We ran HISS on the monoclinic VMo₄(100) surface [C2/m, no. 12] (12.6 Å film) and found that its electron work function is 4.08 eV.